ScAuZnAl [F4̄3m] | r2SCAN (remark: without LO-TO splitting) | highest Γ-point phonon frequency: 241 1/cm